Computed values

[LAK on r2SCAN geometries] amorphous multicomponent oxide with In, Ga and Zn cations in a mole ratio of 2:3:1, O atom (bonded to 2 Ga and 1 Zn; 2.88 Å from the defect) at an O vacancy (charge +2; the missing O was bonded to 1 In and 2 Ga; nearest metals In at 1.9 Å, Ga at 2.5 Å, Ga at 2.6 Å, Ga at 3.0 Å and Ga at 3.3 Å) (remark: such values missed their lab check; a learned potential made the glass): ¹⁷O C_Q = 4.71 MHz
[LAK on r2SCAN geometries] amorphous Ga2O3, O atom (of a hydroxyl; neighbours Ga at 1.89 Å (which has 4 O), Ga at 2.05 Å (5 O); H at 0.985 Å; 0.99 Å from the defect) at interstitial H (charge -1; as a hydroxyl; nearest metals Ga at 2.3 Å, Ga at 2.3 Å, Ga at 2.4 Å, Ga at 2.5 Å and Ga at 2.9 Å) (remark: such values missed their lab check; a learned potential made the glass; metals trap two of the electrons; includes a lasting rearrangement of the glass; the sign means little, as η is near 1): ¹⁷O C_Q = 5.46 MHz, η_Q = 0.96
[HSE06 on r2SCAN geometries] amorphous multicomponent oxide with In, Ga and Zn cations in a mole ratio of 3:1:1, O atom (neighbours Zn at 1.88 Å (which has 4 O), In at 2.10 Å (5 O), In at 2.14 Å (6 O); 2.38 Å from the defect) at an O vacancy with one H 3.4 Å away (charge -1; as H on metal; the missing O was bonded to 2 In, 1 Ga and 1 Zn; the metals nearest to the vacant site are In at 1.9 Å, In at 1.9 Å, In at 2.5 Å, Zn at 2.5 Å and Ga at 3.3 Å) (remark: such values missed their lab check; a learned potential made the glass; metals trap two of the electrons, and in HSE06 such forms are almost never as stable as charge +1): ¹⁷O C_Q = 5.75 MHz, η_Q = 0.39
[LAK on r2SCAN geometries] a-GaZnO (Ga:Zn = 5:1), O atom (bonded to 2 Ga and 1 Zn; 3.08 Å from the defect) at an O vacancy with one H 2.1 Å away (charge -1; as H on metal; the missing O was bonded to 3 Ga; the metals nearest to the vacant site are Ga at 1.5 Å, Ga at 1.7 Å, Ga at 2.5 Å, Ga at 3.5 Å and Zn at 3.5 Å) (remark: such values missed their lab check; a learned potential made the glass; metals trap two of the electrons): ¹⁷O C_Q = 4.69 MHz
[LAK on r2SCAN geometries] a-GaZnO (Ga:Zn = 1:5), O atom (bonded to 1 Ga and 3 Zn; 3.16 Å from the defect) at an O vacancy with one H 2.4 Å away (charge -1; as H on metal; the missing O was bonded to 4 Zn; the metals nearest to the vacant site are Zn at 1.6 Å, Zn at 1.6 Å, Zn at 1.8 Å, Zn at 2.3 Å and Zn at 3.2 Å) (remark: such values missed their lab check; a learned potential made the glass; the structure isn't a minimum in HSE06; it may ionize in a larger cell; metals trap two of the electrons, and in HSE06 such forms are almost never as stable as charge +1): ¹⁷O C_Q = 3.03 MHz
[LAK on r2SCAN geometries] amorphous multicomponent oxide with In, Ga and Zn cations in a mole ratio of 2:1:1, O atom (bonded to 2 In and 1 Zn; 3.17 Å from the defect) at an O vacancy (charge +2; the missing O was bonded to 2 In, 1 Ga and 1 Zn; nearest metals In at 2.1 Å, Ga at 2.4 Å, In at 2.7 Å, Zn at 2.7 Å and In at 3.5 Å) (remark: such values missed their lab check; a learned potential made the glass): ¹⁷O C_Q = 5.37 MHz
[HSE06 on r2SCAN geometries] amorphous Ga-Zn oxide (Ga:Zn = 1:1), O atom (bonded to 3 Ga and 1 Zn; 3.30 Å from the defect) at interstitial H (charge -1; as a hydroxyl; nearest metals Ga at 2.4 Å, Zn at 2.5 Å, Zn at 2.5 Å, Ga at 2.8 Å and Ga at 3.0 Å) (remark: such values missed their lab check; a learned potential made the glass; metals trap two of the electrons; the sign means little, as η is near 1): ¹⁷O C_Q = 2.39 MHz
[LAK on r2SCAN geometries] amorphous In-Ga oxide (In:Ga = 1:1), O atom (bonded to 3 Ga; 3.08 Å from the defect) at an O vacancy holding one H (charge -1; as H on metal; the missing O was bonded to 3 In and 1 Ga; nearest metals Ga at 1.5 Å, In at 2.4 Å, In at 2.4 Å, In at 2.5 Å and Ga at 3.6 Å) (remark: such values missed their lab check; a learned potential made the glass; it may ionize in a larger cell; metals trap two of the electrons, and in HSE06 such forms are almost never as stable as charge +1): ¹⁷O C_Q = 6.61 MHz
[HSE06 on r2SCAN geometries] amorphous multicomponent oxide with In, Ga and Zn cations in a mole ratio of 10:1:1, O atom (bonded to 3 In and 1 Zn; 2.94 Å from the defect) at an O vacancy with one H 2.1 Å away (charge -1; as H on metal; the missing O was bonded to 3 In and 1 Zn; the metals nearest to the vacant site are In at 1.6 Å, In at 1.8 Å, Zn at 2.4 Å, In at 2.8 Å and In at 3.5 Å) (remark: such values missed their lab check; a learned potential made the glass; it may ionize in a larger cell; metals trap two of the electrons, and in HSE06 such forms are almost never as stable as charge +1): ¹⁷O C_Q = -3.85 MHz
[LAK on r2SCAN geometries] amorphous In-Ga-Zn oxide (In:Ga:Zn = 2:1:3), O atom (bonded to 3 In and 1 Zn; 3.78 Å from the defect) at interstitial H (charge -1; as a hydroxyl; nearest metals Zn at 2.3 Å, Zn at 2.3 Å, Zn at 2.5 Å, Zn at 2.6 Å and Zn at 2.8 Å) (remark: such values missed their lab check; a learned potential made the glass; metals trap two of the electrons, and in HSE06 such forms are almost never as stable as charge +1; includes a lasting rearrangement of the glass): ¹⁷O C_Q = -2.19 MHz
[HSE06 on r2SCAN geometries] a-InZnO (In:Zn = 2:1), O atom (bonded to 3 In and 1 Zn; 2.99 Å from the defect) at an O vacancy (charge 0; the missing O was bonded to 3 In and 1 Zn; nearest metals In at 2.0 Å, In at 2.1 Å, In at 2.5 Å, Zn at 2.8 Å and In at 3.0 Å) (remark: such values missed their lab check; a learned potential made the glass; it may ionize in a larger cell): ¹⁷O C_Q = 1.47 MHz
[LAK on r2SCAN geometries] a-GaZnO (Ga:Zn = 2:1), O atom (bonded to 3 Ga and 1 Zn; 3.48 Å from the defect) at interstitial H (charge +1; as a hydroxyl; nearest metals Ga at 2.5 Å, Ga at 2.6 Å, Ga at 2.7 Å, Zn at 2.9 Å and Ga at 2.9 Å) (remark: such values missed their lab check; a learned potential made the glass; includes a lasting rearrangement of the glass): ¹⁷O C_Q = -3.25 MHz
[r²SCAN] amorphous In-Ga oxide (In:Ga = 1:5), O atom (bonded to 3 Ga; 3.86 Å from the defect) at an O vacancy with one H 3.0 Å away (charge -1; as H on metal; the missing O was bonded to 3 Ga; the metals nearest to the vacant site are Ga at 1.4 Å, Ga at 1.7 Å, Ga at 2.2 Å, Ga at 3.5 Å and Ga at 3.5 Å) (remark: such values missed their lab check; a learned potential made the glass; metals trap two of the electrons, and in HSE06 such forms are almost never as stable as charge +1; includes a lasting rearrangement of the glass): ¹⁷O C_Q = 5.02 MHz, η_Q = 0.44
[LAK on r2SCAN geometries] reduced-density amorphous InGaZnO4 (ρ = 5.24 g cm⁻³), O atom (bonded to 2 In, 1 Ga and 1 Zn; 3.38 Å from the defect) at an O vacancy (charge +2; the missing O was bonded to 1 In, 1 Ga and 1 Zn; nearest metals Ga at 2.4 Å, In at 2.5 Å, Zn at 2.6 Å, Ga at 2.8 Å and Zn at 3.3 Å) (remark: such values missed their lab check; a learned potential made the glass): ¹⁷O C_Q = -1.99 MHz
[r²SCAN] a-GaZnO (Ga:Zn = 1:2), O atom (bonded to 1 Ga and 2 Zn; to 4 Zn without the defect; 2.45 Å from the defect) at interstitial H (charge -1; as a hydroxyl; nearest metals Ga at 2.4 Å, Ga at 2.5 Å, Zn at 2.8 Å, Ga at 2.8 Å and Zn at 3.3 Å) (remark: such values missed their lab check; a learned potential made the glass; it may ionize in a larger cell; metals trap two of the electrons, and in HSE06 such forms are almost never as stable as charge +1; includes a lasting rearrangement of the glass): ¹⁷O C_Q = 2.27 MHz, η_Q = 0.64
[LAK on r2SCAN geometries] amorphous In-Zn oxide (In:Zn = 1:5), O atom (bonded to 1 In and 3 Zn; 3.80 Å from the defect) at interstitial H (charge +1; as a hydroxyl; nearest metals Zn at 2.3 Å, Zn at 2.4 Å, Zn at 2.8 Å, Zn at 2.8 Å and Zn at 2.8 Å) (remark: such values missed their lab check; a learned potential made the glass): ¹⁷O C_Q = -4.35 MHz